Calculated properties

According to r2SCAN+rVV10, rhombohedral potassium lithium phosphide (KLi₂P) (#166) has a formation energy from the elements of -0.66 eV atom⁻¹.
At the GGA-PBE level, Na2CaCd3 (P63/mmc) shows a formation energy from the elements of -0.11 eV atom⁻¹.
At the r²SCAN level, tetragonal ThAgGeSb (#129) shows a formation energy from the elements of -0.57 eV atom⁻¹.
At the r²SCAN level, trigonal LiBeBN₂ (#156) shows a formation energy from the elements of -1.00 eV atom⁻¹.
According to r²SCAN, orthorhombic sodium lead sulfide (Na₂PbS₂) (#60) has a formation energy from the elements of -0.96 eV atom⁻¹.
At the r²SCAN level, cubic barium strontium technetium oxide (BaSrTc₂O₆) (#225) shows a formation energy from the elements of -2.41 eV atom⁻¹.
According to GGA-PBE, rhombohedral magnesium vanadium boride (Mg₂VB₆) (#166) has a formation energy from the elements of -0.26 eV atom⁻¹.
According to r2SCAN+U, CoAl2F9 (P-3m1) has a formation energy from the elements of -3.27 eV atom⁻¹.
According to r²SCAN, trigonal magnesium beryllium arsenide (MgBe₂As₂) (#164) has a formation energy from the elements of -0.44 eV atom⁻¹.
According to r²SCAN, Cs2S (Fm-3m) has a formation energy from the elements of -1.23 eV atom⁻¹. In the lab, Cs2S (Pnma) shows a formation enthalpy of -339 kJ/mol, or -1.17 eV/atom (298 K).
According to r2SCAN+rVV10, ThOS (P4/nmm) has a formation energy from the elements of -3.41 eV atom⁻¹.
At the r2SCAN+rVV10 level, NaSi2N3 (Cmc21) shows a formation energy from the elements of -1.27 eV atom⁻¹.
At the r2SCAN+D4 level, triclinic NH₄HPI₃ (#2) shows a formation energy from the elements of -0.29 eV atom⁻¹.
According to GGA-PBE, cubic Ca₃CSb (#221) has a formation energy from the elements of -0.38 eV atom⁻¹.
According to r²SCAN, orthorhombic chromium nickel silicide (CrNiSi) (#62) has a formation energy from the elements of -0.41 eV atom⁻¹.
At the r²SCAN level, Li8PtO6 (R-3) shows a formation energy from the elements of -1.80 eV atom⁻¹.